Simulation summary

Calculations on H8CdC4N6S4 in No. 2 with r²SCAN+D4 yield a calculated widest gap in the density of states around EF of 3.870 eV and a calculated energy of the lowest unoccupied state relative to the highest occupied state of 3.870 eV.